DFT results

At the PET-MAD-S 1.6 (machine-learned potential) level, Mg2Hg3Te5 [F222] shows an atomic volume of 35 Å³/atom.
According to DFT-PBEsol, Ga substituting for Al (10-fold site) in FeAl3Si2 [Pbcn] (1 in 12) has a density of states N(E) averaged over approximately EF ± 0.4 eV of 0.266 states/eV per atom.
According to PET-OMAD-S (machine-learned potential), the (110) facet of HfTiMoPd intermetallic [P4mm, no. 99] (thickness t = 9.1 Å) has a specific surface energy of 2.0 J/m².
According to DFT-HSE06, the (001) surface of RbReO4 [I41/a] (6.5 Å film) has a specific surface energy of 0.1 J/m².
At the DFT-r2SCAN level, the (100) facet of MgLaZn2In intermetallic [I-4m2, no. 119] (thickness t = 6.6 Å) shows a specific surface energy of 1.1 J/m².
At the r2SCAN+SOC level, the Sr_In (q = 0) defect in SrMgIn2Al intermetallic [I-4m2, no. 119] (supercell of 25 atoms) shows a density of states N(E) averaged over approximately EF ± 0.4 eV of 0.318 states/eV per atom.
According to DFT-PBEsol, LaPtGa2 intermetallic [Cmcm, no. 63] has an enthalpy of formation of -0.9 eV/atom.
At the DFT-HSE06 level, the Hg_i (q = 0) defect in silver mercury fluoride AgHgF6 [P-1, no. 2] (32-atom supercell, referenced to the pure elements) (remark: doubtful: it includes the strain energy of another functional's geometry) shows a defect formation energy of -4.6 eV.
At the DFT-HSE06 level, the (010) facet of iron silicide Fe5Si [Cmmm, no. 65] (thickness t = 11.8 Å) shows a calculated band gap of 0.0 eV.
According to DFT-PBEsol, the (10-11) facet of lanthanum carbide LaC8 [P6/mmm, no. 191] (thickness t = 9.5 Å) has a work function of 2.0 eV.
According to DFT-PBEsol, a neutral Ag-on-Mg antisite (site 2 of 3) in Mg5LaAg4 [P4/mmm] (40-atom cell, from the pure elements) has a defect formation energy of 0.1 eV.
According to optB86b-vdW, Ga4BP5 [R3m, no. 160] has an effective mass of electrons of 0.24 m0.